A surface Al atom (bonded to 3 O, and to C of the adsorbate; 0.5 Å above the adsorbate-free surface's top heavy atom) beside intact adsorbed C2H2 on bare, unpassivated (0001) surface of the α polymorph of Al2O3 (coverage = 0.73/nm2) was studied in r2SCAN+rVV10, where its shortest bond length Al-O equals 1.72 Å, its longest bond length Al-O equals 1.93 Å and its bond length Al-C (to the adsorbate) equals 1.92 Å.